Calculations on the reaction La-O + NH3 → La-NH2 + H-O of one molecule with one La-O bond in La$_2$O$_3$ glass (at one 2.36 Å bond picked as typical, with the attacked La bonded to 6 O, and the leaving O to 4 La at angles of 100°, 120° and 133° to the bond) with PBE0-D3(BJ) on r2SCAN+rVV10 geometries (remark: a learned potential made the glass; the attacked bond doesn't fully break) yield a theoretical gap of the cell at Γ (in the product) of 5.46 eV.

With PBE0-D3(BJ) on r2SCAN+rVV10 geometries, we obtain for the reaction Mg-O + HF → Mg-F + H-O of one molecule with one Mg-O bond in amorphous CaMgSi2O6 (at one 1.9 Å bond picked for a low transition state, with the attacked Mg bonded to 4 O, and the leaving O to 1 Si and 1 Mg at an angle of 141° to the bond) (remark: a learned potential made the glass; the molecule falls apart with no barrier; the attacked bond doesn't fully break) a theoretical gap of the cell at Γ (in the product) of 6.43 eV.

Calculations on the reaction Si-H + HCl → Si-Cl + H2 of one molecule with one Si-H bond in silicon-rich amorphous SiN:H containing 13 at.% hydrogen (modeled as Si$_{52}$N$_{56}$H$_{16}$) (at one 1.49 Å bond picked as typical, with the attacked Si bonded to 1 H, 1 N and 2 Si, and the leaving H to 1 Si) with PBE0-D3(BJ) on r2SCAN+rVV10 geometries (remark: the glass is a bond-switching model) yield a theoretical gap of the cell at Γ (before the molecule comes) of 4.08 eV, a theoretical gap of the cell at Γ (with the molecule beside it, before it reacts) of 4.02 eV, a theoretical gap of the cell at Γ (at the transition state) of 3.64 eV and a theoretical gap of the cell at Γ (in the product) of 4.03 eV.